Calculations on orthorhombic Ti₂CN (Pmmn, #59) with DFT-PBE (remark: doubtful: it includes the strain energy of another functional's geometry) yield a formation energy of -1.33 eV/atom.

With DFT (LDA), we obtain for the (11-20) facet of rhombohedral Al₂PAs (R3m, #160) (17.7 Å thick) an ionization energy of 5.64 eV.